Calculated properties

| compound | functional | result |
|---|---|---|
| rhombohedral yttrium oxyfluoride (01-12)/cubic silicon(111) stack, fit 2 | r²SCAN+rVV10 | shortest nearest-neighbour distance across the interface 1.69 angstrom |
| tetragonal V$_8$N(100)/rhombohedral germanium telluride (11-20) stack | r²SCAN+rVV10 | shortest nearest-neighbour distance across the interface 2.47 angstrom; interface dipole potential step ΔV 0.249 eV |
| Fm-3m Pt(111) on P-62m CaAgP(10-10) | r²SCAN+rVV10 | shortest nearest-neighbour distance across the interface 2.30 angstrom; interface dipole potential step ΔV 2.26 eV |
| cubic ScPt$_3$(100)/cubic calcium sulfide (100) stack | r²SCAN+rVV10 | shortest nearest-neighbour distance across the interface 2.58 angstrom; interface dipole potential step ΔV 1.29 eV |
| tetragonal iridium oxide (100)/rhombohedral calcium hexafluoroplatinate (12-32) stack | r²SCAN+rVV10 | shortest nearest-neighbour distance across the interface 2.05 angstrom; interface dipole potential step ΔV 0.426 eV |
| hexagonal vanadium aluminum carbide (10-10)/hexagonal aluminum nitride (10-10) stack | r²SCAN+rVV10 | shortest nearest-neighbour distance across the interface 1.87 angstrom; interface dipole potential step ΔV 0.442 eV |
| cubic rhodium(100)/cubic calcium sulfide (100) stack | r²SCAN+rVV10 | shortest nearest-neighbour distance across the interface 2.43 angstrom; interface dipole potential step ΔV 1.94 eV |
| tetragonal titanium trialuminide (112)/hexagonal gallium nitride (11-20) stack | r²SCAN+rVV10 | shortest nearest-neighbour distance across the interface 1.94 angstrom; interface dipole potential step ΔV -0.123 eV |
| I4/mmm In(001) on F-43m CuI(100), fit 4 | r²SCAN+rVV10 | shortest nearest-neighbour distance across the interface 2.56 angstrom; interface dipole potential step ΔV -0.977 eV |
| Fm-3m Co2FeAl(110) on F-43m ZnS(110) | r²SCAN+rVV10 | shortest nearest-neighbour distance across the interface 2.43 angstrom; interface dipole potential step ΔV 0.132 eV |
| orthorhombic palladium monosilicide (101)/cubic potassium tantalate (110) stack, fit 2 | r²SCAN+rVV10 | shortest nearest-neighbour distance across the interface 1.67 angstrom; interface dipole potential step ΔV 0.852 eV |
| orthorhombic V$_3$B$_4$(110)/cubic barium stannate (100) stack, fit 2 | r²SCAN+rVV10 | shortest nearest-neighbour distance across the interface 1.41 angstrom; interface dipole potential step ΔV 0.979 eV |
| Cmcm TiSi2(010) on P63mc GaN(10-10) | r²SCAN+rVV10 | shortest nearest-neighbour distance across the interface 1.82 angstrom; interface dipole potential step ΔV -0.294 eV |
| cubic YNi$_2$(110)/cubic barium zirconate (110) stack | r²SCAN+rVV10 | shortest nearest-neighbour distance across the interface 1.82 angstrom; interface dipole potential step ΔV 1.01 eV |
| Fm-3m Ag(111) on F-43m BAs(111)B, fit 2 | r²SCAN+rVV10 | shortest nearest-neighbour distance across the interface 2.52 angstrom; interface dipole potential step ΔV -1.27 eV |
| hexagonal tungsten carbide (10-10)/tantalum nitride (10-10) (P-6m2) stack | r²SCAN+rVV10 | shortest nearest-neighbour distance across the interface 2.23 angstrom; contact potential -0.0443 eV |
| Pm-3m HoRh(100) on F-43m AlSb(100), fit 2 | r²SCAN+rVV10 | shortest nearest-neighbour distance across the interface 2.38 angstrom; interface dipole potential step ΔV -0.984 eV |
| cubic scandium trialuminide (110)/cubic beryllium sulfide (110) stack | r²SCAN+rVV10 | shortest nearest-neighbour distance across the interface 2.43 angstrom; interface dipole potential step ΔV -1.00 eV |
| tetragonal tin(100)/cubic carbon(111) stack | r²SCAN+rVV10 | shortest nearest-neighbour distance across the interface 2.32 angstrom |
| cubic nickel monoaluminide (110)/tetragonal tin dioxide (110) stack, fit 2 | r²SCAN+rVV10 | shortest nearest-neighbour distance across the interface 1.89 angstrom; interface dipole potential step ΔV -1.18 eV |
| hexagonal ruthenium(10-10)/monoclinic calcium dialuminate (100) stack | r²SCAN+rVV10 | shortest nearest-neighbour distance across the interface 1.98 angstrom; interface dipole potential step ΔV 1.70 eV |
| cubic gold(100)/tetragonal zirconium silicate (110) stack | r²SCAN+rVV10 | shortest nearest-neighbour distance across the interface 2.37 angstrom; interface dipole potential step ΔV 0.368 eV |
| cubic silver(111)/tetragonal zirconium germanate (001) stack | r²SCAN+rVV10 | shortest nearest-neighbour distance across the interface 2.44 angstrom; interface dipole potential step ΔV 0.374 eV |
| P63/mmc Ti(0001) on Fm-3m SrO(100) | r²SCAN+rVV10 | shortest nearest-neighbour distance across the interface 1.99 angstrom; interface dipole potential step ΔV 4.35 eV |
| cubic gold(111)/silica(101) (P4$_1$2$_1$2) stack | r²SCAN+rVV10 | shortest nearest-neighbour distance across the interface 2.28 angstrom; interface dipole potential step ΔV -2.40 eV |
| P63/mmc Ti2GaN(0001) on P63/mmc BN(0001) | r²SCAN+rVV10 | shortest nearest-neighbour distance across the interface 2.21 angstrom; interface dipole potential step ΔV 1.73 eV |
| hexagonal Nb$_2$AlC(0001)/rhombohedral gallium fluoride (0001) stack, fit 2 | r²SCAN+rVV10 | shortest nearest-neighbour distance across the interface 2.08 angstrom; interface dipole potential step ΔV -2.09 eV |
| rhombohedral PtCoO$_2$(01-12)/orthorhombic tin monosulfide (100) stack | r²SCAN+rVV10 | shortest nearest-neighbour distance across the interface 2.19 angstrom; interface dipole potential step ΔV 0.893 eV |
| cubic VTc(100)/cubic barium stannate (100) stack | r²SCAN+rVV10 | shortest nearest-neighbour distance across the interface 2.00 angstrom; interface dipole potential step ΔV 0.640 eV |
| hexagonal pentatitanium trisilicide (0001)/hexagonal lithium peroxide (10-10) stack | r²SCAN+rVV10 | shortest nearest-neighbour distance across the interface 1.75 angstrom; interface dipole potential step ΔV 1.15 eV |
| tetragonal zinc fluoride (100)/cubic silicon(100) stack, fit 2 | r²SCAN+rVV10 | shortest nearest-neighbour distance across the interface 1.67 angstrom; interface dipole potential step ΔV 0.223 eV |
| tetragonal Ta$_2$Ni(101)/cubic boron nitride (110) stack | r²SCAN+rVV10 | shortest nearest-neighbour distance across the interface 2.04 angstrom; interface dipole potential step ΔV -0.756 eV |